First-principles data

PET-OMAD-S (machine-learned potential) predicts that MoNbB<sub>4</sub> (P6/mmm) (superlattice period 1 + 1) has a volume of 9 Å³/atom.